Computed values

[r²SCAN] tetragonal Mg4TeSe2S [P-4m2]: bulk modulus B_0 = 48 GPa
[r²SCAN] tetragonal TiW7 [P4/mmm]: formation energy from the elements = -0.1 eV per atom